compound, space group, system, method, remark, result
GaAs, -, "N_As–Be_Ga center, charge -1, atom: N with 1 Be at 1.77 Å and 3 Ga at 2.06 to 2.07 Å, part of the defect", r2SCAN ΔSCF, such values missed their lab check; one k-point can split like atoms by about 0.3 eV, N 1s core-level shift with respect to N_As in the 0 charge state -0.37 eV; initial-state N 1s binding-energy shift with respect to the N_As defect with charge 0 -0.53 eV; final-state contribution to the N 1s core-level shift relative to N on the As site in charge state 0 0.16 eV
interstitial Cl in amorphous InGaZnO4 of low density (4.75 g/cm³), -, "at a site where it rests at charge -1 as a chloride ion, with Cl bonded to Zn at 2.25 Å, Fermi level at the conduction band minimum, against ½Cl2", r2SCAN meta-GGA, a learned potential made the glass; not checked against measurements; one site in one model, ΔEf (charge -1) -2.01 eV
"O-precovered Ru(0001) (0.25 ML, hcp sites, 2×2)", -, "Cl atom (bonded to Nb, and to Ru of the surface; one of 2 alike) of intact adsorbed NbCl5, adsorbed at an areal density of 0.99/nm²", r2SCAN ΔSCF on r2SCAN+rVV10 geometries, "its lab check passed, but had no case like this", BE(Cl 2p3/2) relative to the Fermi edge with single-line experimental calibration 198.53 eV
amorphous In-Ga-Zn oxide (In:Ga:Zn = 5:1:6), -, "In atom (bonded to 5 O at 2.07 to 2.23 Å), defect-free, quenched sample 6", HSE06 on r2SCAN geometries, "such values missed their lab check, which had only other elements; a learned potential made the glass; the sign means little, as η is near 1", ¹¹⁵In C_Q 296 MHz
HfZrO4, Pc, "Al on Zr's site next to W on Hf's site, polar orthorhombic phase, Hf and Zr in alternate (001) planes, charge 0, spin 1/2, about C1 symmetry, nucleus: Al with 5 O at 1.81 to 2.06 Å, part of the defect, 3.86 Å from the atom with the most spin", r2SCAN on HSE06 geometries, the isotropic part lacks core polarization, ²⁷Al isotropic hyperfine coupling constant 0.31 MHz; b(²⁷Al) = (A∥ − A_iso)/2 0.33 MHz
"hydroxylated monoclinic HfO2(-111) slab carrying 2.3 terminal OH groups, 2.3 bridging OH groups and 2.3 H2O molecules per square nanometer of surface", -, "C atom (in C5H7O2; bonded to 3 H and C; C-C 1.50 Å) of reacted acetylacetone (enol) (split into C5H7O2 (on Hf) and H (on O)), adsorbed at an areal density of 0.76/nm²", r2SCAN ΔSCF on r2SCAN+rVV10 geometries, "its lab check passed, but had no case like this; other products may be lower", "C 1s binding energy (referenced to the vacuum level of the adsorbate-free surface, calibrated to one measured line) 290.34 eV"
gaseous V(NCO)4⁺, -, "singlet, cation of: tetrakis(isocyanato)vanadium", ωB97X-D3(BJ), -, net Hirshfeld charge on the V atom 0.73 e; Hirshfeld charge on each isocyanato ligand 0.07 e
intergranular diffusion of B along the Σ9 (221)[1-10] symmetric tilt boundary in fcc Ir, -, -, DFT (PBEsol), the same calculation in r2SCAN missed its lab check, relative stability of substitutional B (energy above the lowest-energy B state there) 1.49 eV; relative stability of the B interstitial (energy above the lowest-energy B state there) 0.00 eV
"GaCl2(H2O)-PH2 + H2O2 reaction in water (Ga–P bond oxidation, cluster model of GaP)", -, "3 extra explicit H2O, [etchant] = 1 M, multistep oxidation pathway", ωB97M-V/SMD//B3LYP-D4, "this method missed its lab check; B3LYP-D4 and ωB97M-V disagree, so the saddle may be misplaced; probably too high, as this functional overestimates saddles with a long O-O bond; the metal has fewer neighbors than in many solids, so may react far more easily than its film; the metal may hold too few waters; ωB97M-V's barriers on metals are below measured ones", log10(k_Eyring/s⁻¹) per bond at 25 °C with 1 mol/L etchant -4.9
"boron- and lanthanum-codoped wurtzite AlN, with 4.17% and 4.17% of cation sites occupied, respectively", -, "zero stress, single Al44B2La2N48 SQS, homogeneous polarization switching via the nonpolar h-BN-like phase", r2SCAN+rVV10, -, volume per cation site at the transition state 20.28 Å3; c/a (TS) 1.281; theoretical electronic band gap (at the transition state) 3.0 eV
a-SiO2 on monolayer MoS2, -, "S vacancy (charge 0; 1.5 Å into the monolayer MoS2 from the interface; nearest its centre are S at 1.0 Å, Mo at 2.2 Å and S at 2.3 Å) in a stack", PBEsol on HSE06+D3(BJ) geometries, atoms' shifts narrowly missed their lab check; one small model of the interface; includes a wider rearrangement of the stack; atoms move off their sites, initial-state contribution to the defect-induced S 2p binding-energy shift of an atom 1.0 Å from the defect's center -0.13 eV; initial-state contribution to the defect-induced Mo 3d binding-energy shift of an atom 2.2 Å from the defect's center -0.02 eV; initial-state contribution to the defect-induced S 2p binding-energy shift of an atom 2.3 Å from the defect's center 0.05 eV; initial-state contribution to the defect-induced Mo 3d binding-energy shift of an atom 2.3 Å from the defect's center -0.04 eV; initial-state contribution to the defect-induced S 2p binding-energy shift of an atom 2.4 Å from the defect's center 0.07 eV; initial-state contribution to the defect-induced Mo 3d binding-energy shift of an atom 3.1 Å from the defect's center 0.01 eV
CH3 adsorbed on Al-terminated γ-TiAl(110) precovered with 19.0 Ti per nm², -, 1.37 nm² cell, rev-vdW-DF2, the surface itself rearranges; the layer rearranges into a lower form than its reference, adsorption-induced work function change -0.15 eV; maximum harmonic vibrational wavenumber of the adsorbate 2839 cm⁻¹
SiH3SiH2SiH2 adsorbed on the Si-terminated NbSi2(10-12) surface pre-covered by 9.1 Cl nm⁻², -, 1.53 nm² of surface per periodic cell, optB88-vdW//rev-vdW-DF2, "the same calculation in rev-vdW-DF2 missed its lab check on clean surfaces; the surface itself rearranges; the layer rearranges into a higher form than its reference, and a lower one may exist; an adsorbed state may be short-lived; the layer has a lower arrangement that the search missed; the search may have missed a lower arrangement of the layer; may include a further rebuilding of the surface", ΔΔE_ads vs. clean surface (positive = weaker binding) 0.49 eV
polar o-Hf0.5Zr0.5O2 with 6.25% of the cations replaced by Ba and 3.12% of the O sites left vacant as compensation, -, "-2% biaxially strained (001) film, disorder represented by a single Hf15Zr15Ba2O62 SQS, concerted polarization flip via Pbcm as the oxygens pass between cations from one side of their plane to the other", HSE06 on r2SCAN+rVV10 geometries, -, theoretical electronic band gap (at the transition state) 5.1 eV
WCl5 adsorbed on bare Ti(0001), -, "coverage 0.84 per nm², intact", r2SCAN+rVV10, "this method missed its lab check; the slab's magnetism is unchecked; the slab's magnetism is probably much exaggerated; at best metastable, as a reacted form is lower in r2SCAN+rVV10", E_ads (negative for stable adsorption) -8.02 eV
α-Al2O3, R-3c, "Ga on Al's site next to a vacancy of O, charge +1, spin 1/2, about C1 symmetry, nucleus: Al with 5 O at 1.83 to 1.94 Å, 3.3 Å from the atom with the most spin", PBEsol on HSE06 geometries, this charge is never the stable one, e²qQ/h of ²⁷Al 8.04 MHz; net spin within the atom's Voronoi cell 0.144 electrons
bare Pd(111), -, "ordered monolayer of the thiol C6H6S (R-SH → RS* + ½ H2, R = phenyl), 4.36 molecules per nm², 2 per cell", optB88-vdW on rev-vdW-DF2 geometries, not checked against measurements; r2SCAN+rVV10's magnetism here may be an artefact; noisy by about 0.05 eV, surface work function prior to functionalisation 5.58 eV
transition state for O penetration into the Si-terminated TaSi2(10-12) surface, -, "9.8 oxygen adatoms per square nanometer (10 per cell), all left on the surface but the most weakly bound, which is between its best surface site and its best buried site no deeper than 2.15 Å", rev-vdW-DF2, "a whole plane shifted sideways, so it may depend on the slab's size", "largest atomic displacement in the host lattice caused by all the cell's oxygen atoms together 1.28 Å; lattice distortion energy of the host per cell, induced by all O atoms together 6.30 eV"
"rearranged form of amorphous Si3N4 with NH2 and NH, then modified (added HF: 3.4 per nm²)", -, "recoil ejection of Si from the surface, kick along the outward normal to the Si atom and not to its ligands, which has 3 Si-N and 1 Si-F bonds to the surface or its ligands and lies 2.02 Å below the highest atom, 1.16 nm² cell at 0 K", r2SCAN+rVV10 on r2SCAN geometries, not checked against measurements; a learned potential made the glass, rigid dissociation energy for loss of neutral Si (no atoms relaxed) 18.91 eV
Pb adatom on a free-standing h-BN monolayer with a 21.8° 5-7 grain boundary with N-N bonds, -, "relaxed adsorption geometry, approach from above, periodic sheet of 96 atoms", HSE06+rVV10 on r2SCAN+rVV10 geometries, "the cell has a second, opposite boundary", E_HOMO vs. vacuum level on the side with the atom -5.61 eV; lowest unoccupied level relative to vacuum on the atom side -2.73 eV
Σ5 (310)[001] symmetric tilt grain boundary in bcc Mo, -, "extension normal to the interface at 0 K, in-plane cell vectors frozen, 52-site bicrystal, minimum width 5.2 Å, interfaces 13 Å apart, 520 eV kinetic energy cutoff, strain relative to the solute-free bicrystal length, tensile stress positive", RPBE, not fully relaxed, σn at ε = 11.25% 16.7 GPa; σn at ε = 12% 16.3 GPa
amorphous In-Ga-Zn oxide (In:Ga:Zn = 5:1:3), -, "O atom (bonded to 4 In; 2.67 Å from the defect) at interstitial H (charge +1; as a hydroxyl; nearest metals Zn at 2.6 Å, In at 2.6 Å, In at 2.7 Å, In at 2.7 Å and In at 2.8 Å)", r2SCAN meta-GGA, such values missed their lab check; a learned potential made the glass, NQCC C_Q for ¹⁷O -1.24 MHz; η (EFG) 0.81
"HBr-covered hexagonal La2O3(0001) (11.6 HBr per nm², starting from the bare surface)", -, simulation cell with a 1.20 nm² cross-section parallel to the surface, r2SCAN+rVV10, "a rebuilt layer, which a real surface needn't reach", "q_H from Bader charge analysis, averaged over added H with 1 O in the first coordination shell 0.58 e; d_H-O (avg.), added H bound to 1 O 0.969 Å"
amorphous gallium zinc oxide with an atomic Ga:Zn ratio of 1:5, -, "Zn atom (bonded to 4 O; 3.85 Å from the defect) at an O vacancy (charge 0; the missing O was bonded to 4 Zn; nearest metals Zn at 1.6 Å, Zn at 1.7 Å, Zn at 1.9 Å, Zn at 2.4 Å and Zn at 3.1 Å)", r2SCAN meta-GGA, such values missed their lab check; a learned potential made the glass, ⁶⁷Zn quadrupolar coupling constant C_Q -13.5 MHz; η (EFG) 0.66
the reaction SiH2I2* → SiH2I* + I* on Si-terminated C54-TiSi2(111) precovered with 8.8 Si per nm², -, 1.36 nm² cell, harmonic transition-state theory on r2SCAN+rVV10//rev-vdW-DF2, the same calculation in rev-vdW-DF2 missed its lab check on clean surfaces' barriers, "log10 k_fwd (s⁻¹) at 200 °C 7.5; log10 k_fwd (s⁻¹) at 300 °C 8.4; log10 k_fwd (s⁻¹) at 400 °C 9.0; log₁₀(k_−1/s⁻¹), reverse step, per site with θ = 1 for each reacting adsorbate, T = 300 °C 1.5; log10 γ at 300 °C, γ = reaction probability per gas-surface collision -4.1"
MgZnO2 (Pmc21) with Nb on 3.12% of the Mg sites (6.6×10²⁰ cm⁻³), -, "ordered alloy, periodic array of neutral dopants, at the undoped r2SCAN lattice, no spin-orbit coupling", LAK on r2SCAN geometries, the same calculation in HSE06 missed its lab check, "theoretical Eg(doped) − Eg(undoped), taken between host-like band edges -0.016 eV"
additional O atom in a-W39Si23N38, -, mean of the per-cell values, r2SCAN meta-GGA, "not checked against measurements; a most stable site has a host atom moved to another place, and a lower one may have been missed; a site's energy may be too low, if the glass itself settled; a cell of the glass isn't fully settled; a learned potential made the glass", zero-point correction to the solution energy at the most stable site (from triplet O2 gas) 0.05 eV
"bare tetragonal SrTiO3(001), SrO-ended", -, "ordered monolayer of the alcohol C12H26O (R-OH → RO* + H*, R = dodecyl, H* on a surface anion), 4.95 molecules/nm², 3 per cell", rev-vdW-DF2, this kind of calculation missed its lab check, "monolayer height, measured from the uncoated surface's highest atom to the molecules' highest atom with H omitted 14.7 Å"
reaction Ni(iPr-amd)2* + H* → Ni(iPr-amd)* + HiPr-amd* on Ni/Si-terminated NiSi(010) (axes b < a < c), -, "HiPr-amd: N,N'-diisopropylacetamidine, iPr-amd: N,N'-diisopropylacetamidinate", harmonic transition-state theory on rev-vdW-DF2, "this method missed its lab check on barriers; the barrier may be far too high, as the path may not begin at the reactant's lowest pose; only an estimate, as no saddle converged", "log₁₀(k_−1/s⁻¹), reverse step, per site with θ = 1 for each reacting adsorbate, T = 300 °C -17.0"
MgO, -, "N_O, spin state with total moment 0 μB for defect charge +3 and 1 μB for defect charge +2", HISS, it has rearranged away from the named sites; a lower electronic state was found; one charge is never the lowest (negative U); one vibration describes it poorly; such values missed their lab check, "dimensionless Huang–Rhys coupling constant S for the defect relaxing in charge state +3 from its charge +2 geometry 32; 1D effective phonon energy ħΩ, charge +3, +3/+2 CCD 79 meV; dimensionless Huang–Rhys coupling constant S for the defect relaxing in charge state +2 from its charge +3 geometry 110; 1D effective phonon energy ħΩ, charge +2, +3/+2 CCD 43 meV"
Mn substituting for Si at the Σ3 (112)[1-10] symmetric tilt grain boundary of fluorite CoSi2, -, GB solute coverage = 0.96 atoms nm⁻², r2SCAN + Landauer transport, this method missed its lab check on pure metals' clean boundaries; what a magnetic solute adds depends strongly on the functional; may not be converged, RA of the spin-up channel alone 3.43 fΩ m²; spin-down specific resistance 3.78 fΩ m²
the reaction Mo(NH)I2* → Mo(HI)NI* on Mo/N-terminated β-Mo2N(001), -, -, r2SCAN+rVV10//rev-vdW-DF2, this method puts whole depositions too far uphill; the program warned about an electronic state, energy of reaction with all species adsorbed separately 2.68 eV